Simulation summary

## transformation of H3PO4 plus SiCl(OH)2(NHSiH3) into SiH3(NH2) plus SiCl(OH)2(OP(O)(OH)2) under aqueous conditions, 1 mol dm⁻³ in pure water, undissociated forms, no explicit solvent
PBE0-D3(BJ)/SMD//B3LYP-D4 results
remark: checked against only a few measurements
free energy of reaction ΔGr (T = 25 °C): -18.3 kJ mol⁻¹

## Si(OCH2CH3)4 + H2O reaction yielding CH3CH2OH + Si(OH)(OCH2CH3)3 in water, 1 mol dm⁻³ in pure water, undissociated forms, no explicit solvent
LC-ωPBE-D3(BJ)/SMD//B3LYP-D4 results
remark: checked against only a few measurements
free energy of reaction ΔGr (T = 25 °C): -14.1 kJ mol⁻¹

## reaction H3PO4 + SiH(OH)2(OSiH3) → P(O)(OH)2(OSiH(OH)2) + SiH3(OH) in aqueous solution, 1 mol dm⁻³ in pure water, undissociated forms, no explicit solvent
r2SCAN-D4/SMD//B3LYP-D4 results
remark: checked against only a few measurements
free energy of reaction ΔGr (T = 25 °C): 12.4 kJ mol⁻¹

## CH3C(O)OOH + GeH2F(SiH3) reaction yielding CH3COOH + GeHF(OH)(SiH3) in water, 1 mol dm⁻³ in pure water, undissociated forms, no explicit solvent
ωB97M-V/C-PCM//B3LYP-D4 results
remark: checked against only a few measurements
free energy of reaction ΔGr (T = 25 °C): -374.1 kJ mol⁻¹

## H2O2 + Si(OH)3(CH2SiH3) reaction yielding H2O + Si(OH)3(OCH2SiH3) in water, 1 mol dm⁻³ in pure water, undissociated forms, no explicit solvent
r2SCAN-D4/SMD//B3LYP-D4 results
remark: checked against only a few measurements
free energy of reaction ΔGr (T = 25 °C): -303.5 kJ mol⁻¹

## HF + Ge(OH)4 reaction yielding H2O + GeF(OH)3 in water, 1 mol dm⁻³ in pure water, undissociated forms, no explicit solvent
ωB97M-V/SMD//B3LYP-D4 results
remark: checked against only a few measurements; the continuum hydrates HF too weakly
free energy of reaction ΔGr (T = 25 °C): -21.9 kJ mol⁻¹
change in electronic energy on reaction: -28.1 kJ mol⁻¹

## the aqueous reaction Br2 + Ga(OH)2(SbH2)(H2O) → SbH2Br + GaBr(OH)2(H2O), undissociated molecules at 1 mol/L in pure water, no explicit solvent
DLPNO-CCSD(T)/CBS//B3LYP-D4 plus ωB97M-V/SMD solvation results
remark: checked against only a few measurements
free energy of reaction ΔGr (T = 25 °C): -254.2 kJ mol⁻¹

## reaction H2O2 + Al(OH)2(OAlF(OH)(H2O))(H2O) → AlF(OH)(OOH)(H2O) + Al(OH)3(H2O) in water, 1 mol dm⁻³ in pure water, undissociated forms, no explicit solvent
ωB97M-V/C-PCM//B3LYP-D4 results
remark: checked against only a few measurements
free energy of reaction ΔGr (T = 25 °C): 63.0 kJ mol⁻¹

## reaction Si(CH3)2(NH2)(NHSiH3) + H3PO4 → Si(CH3)2(NH2)(OP(O)(OH)2) + SiH3(NH2) in aqueous solution, 1 mol dm⁻³ in pure water, undissociated forms, no explicit solvent
LC-ωPBE-D3(BJ)/SMD//B3LYP-D4 results
remark: checked against only a few measurements
free energy of reaction ΔGr (T = 25 °C): -78.1 kJ mol⁻¹

## the aqueous reaction CH3COOH + Si(OH)(OSiH3)3 → Si(OSiH3)3(OC(O)(CH3)) + H2O, undissociated molecules at 1 mol/L in pure water, no explicit solvent
ωB97M-V/SMD//B3LYP-D4 results
remark: checked against only a few measurements
free energy of reaction ΔGr (T = 25 °C): 20.9 kJ mol⁻¹
change in electronic energy on reaction: 1.9 kJ mol⁻¹

## transformation of H3PO4 plus Si(OH)4 into H2O plus Si(OH)3(OP(O)(OH)2) under aqueous conditions, 1 mol dm⁻³ in pure water, undissociated forms, no explicit solvent
LC-ωPBE-D3(BJ)/SMD//B3LYP-D4 results
remark: checked against only a few measurements
free energy of reaction ΔGr (T = 25 °C): 5.6 kJ mol⁻¹

## the aqueous reaction H2O + H14Si9 (SMILES [SiH2]1[SiH]2[SiH2][SiH]3[SiH2][SiH]1[SiH2][SiH]3[SiH2]2) → H16OSi9 (SMILES O[SiH]1[SiH2][SiH]2[SiH2][SiH]([SiH3])[SiH2][SiH]1[SiH2]2), undissociated molecules at 1 mol/L in pure water, no explicit solvent
PBE0-D3(BJ)/SMD//B3LYP-D4 results
remark: checked against only a few measurements
free energy of reaction ΔGr (T = 25 °C): -21.0 kJ mol⁻¹